thortveitite-type scandium digermanate (space group C2/m, no. 12), under an applied pressure of 12 GPa / BEEF-vdW / calculated electronic band gap 4.7 eV
InFe2Ti (space group P4/mmm, no. 123), 90-degree spiral spin configuration / GGA-PBEsol / a-axis lattice constant 3.004 Å / c-axis length 5.993 Å / crystallographic density Dx 8.422 g cm⁻³ / mean nearest-neighbour distance 2.558 Å
MgNa2SnS4 (space group I-4) / HSE06 hybrid DFT (remark: doubtful: it relaxed to a cell whose proportions differ from the given one's by over 8%; without LO-TO splitting) / highest Γ-point phonon frequency 362 cm⁻¹
ThCs2I6 (space group Fm-3m, no. 225) / GGA-PBEsol / atomic volume 47 Å³ per atom
In2Al4As3Bi3 (space group P3m1) / PET-OMAD-S+D3(BJ) (machine-learned potential) / formation energy per atom 0.0 eV per atom
Al5Ta (space group R32, no. 155) / GGA-PBEsol / formation energy per atom -0.2 eV per atom
MnRu2In3 (space group P4/mmm) / MS1 / calculated electronic band gap 0.0 eV
Zr2TiWN4 (space group C2/m) / GGA-PBEsol / atomic volume 11 Å³ per atom
Si3Ge5 (space group R3m, no. 160) / v2-sregTM / calculated electronic band gap 0.5 eV
TaTiBa2O6 (space group Fm-3m, no. 225) / GGA-PBEsol (remark: without LO-TO splitting) / highest Γ-point phonon frequency 746 cm⁻¹
P4SO6 (space group P21/c, no. 14), under an applied pressure of 2 GPa / r²SCAN+rVV10 / hole effective mass (harmonic mean over directions) 0.738 m_0
GaZnNO (space group Pca21, no. 29), +3% [100] uniaxial strain, lateral dimensions fixed / GGA-PBEsol / hole effective mass (harmonic mean over directions) 0.390 m_0 / elastic strain energy 8.285 meV per atom / σ (uniaxial, tension positive) 7.774 GPa
NiInF6 (space group R-3, no. 148), ferromagnetic order / GGA-PBEsol / atomic volume 13 Å³ per atom
tantalum disulphide (space group R-3m, no. 166), +2.25% shear, axes [11-20] and [0001] / r²SCAN+D3(BJ) / mean nearest-neighbour distance 2.464 Å / shortest Ta–neighbor distance in the first coordination shell 2.464 Å / longest Ta bond length in the first coordination shell 2.466 Å
BaSrLaTaO6 (space group Cm), +3% uniaxial strain along [001] / r2SCAN meta-GGA (remark: doubtful) / hole effective mass (harmonic mean over directions) 2.944 m_0
V3MoC4 (space group P4/mmm), on the lattice of V3CrC4 / HSE06 hybrid DFT / calculated electronic band gap 0.0 eV